1. an adatom of K on free-standing monolayer 1T-SnS2: hybrid DFT (HSE06) (remark: such sites, shapes and spins missed their lab check) height of the K atom above the sheet's outer atomic plane (charge -1) 2.12 Å, Bader charge of the K atom (charge -1) 0.88 e